DFT results

According to r²SCAN+rVV10, lone In adatom on a suspended 1H-MoS2 sheet, one layer thick, with a 21.8° tilt boundary of pentagons and heptagons with S-S bonds (transition state for permeation through the layer) has a distance from the sheet's mid-plane of 2.02 Å, a Bader charge of In of 1.16 e, a shortest In-S distance of 2.40 Å, a shortest In-Mo distance of 3.14 Å and a deformation energy of the sheet of 2.50 eV.
According to r²SCAN+rVV10, one Ir atom on free-standing pristine monolayer WSe2 in the 1H phase, under 2% biaxial tension (transition state for permeation through the layer) has a distance from the sheet's mid-plane of 0.70 Å, a Bader charge of Ir of -0.30 e, a Hirshfeld moment of Ir of 0.11 μB, a net spin moment of 1 μB, a shortest Ir-W distance of 2.40 Å and a shortest Ir-Se distance of 2.42 Å.
At the r²SCAN+rVV10 level, lone Ti atom on a substrate-free pristine 1H-MoS2 single layer (transition state for permeation through the layer) shows a distance from the sheet's mid-plane of 0.00 Å, a Bader charge of Ti of 1.45 e, a Hirshfeld moment of Ti of 0.00 μB, a net spin moment of 0 μB, a shortest Ti-S distance of 2.28 Å and a shortest Ti-Mo distance of 2.47 Å.
According to r²SCAN+rVV10, lone Mo atom on a substrate-free pristine 1H-MoSe2 single layer (at its adsorption site) (remark: this method missed its lab check) has a distance from the sheet's mid-plane of 3.53 Å.
At the rev-vdW-DF2 level, single Bi atom on free-standing monolayer 1H-TaS2 with a single Ta vacancy (at its adsorption site) (remark: the same calculation in r2SCAN+rVV10 missed its lab check) shows a distance from the sheet's mid-plane of 2.68 Å.
According to rev-vdW-DF2, single Ta atom on free-standing ML 1H-NbS2 with one empty S column (at its most stable site) has a distance from the sheet's mid-plane of 0.45 Å, a Bader charge of Ta of 1.19 e, a Hirshfeld moment of Ta of 0.00 μB, a net spin moment of 0 μB, a shortest Ta-S distance of 2.38 Å and a shortest Ta-Nb distance of 2.74 Å.
According to r²SCAN+rVV10, one Mo atom on free-standing monolayer 1H-MoS2 with a 21.8° tilt boundary of pentagons and heptagons, with Mo-Mo bonds (at its adsorption site) (remark: this method missed its lab check) has a distance from the sheet's mid-plane of 1.51 Å.
At the r²SCAN+rVV10 level, one Bi atom on a perfect InSe monolayer without a substrate (transition state for permeation through the layer) shows a distance from the sheet's mid-plane of 0.64 Å, a Bader charge of Bi of 0.07 e, a Hirshfeld moment of Bi of 0.47 μB, a net spin moment of 1 μB, a shortest Bi-Se distance of 2.69 Å and a shortest Bi-In distance of 2.96 Å.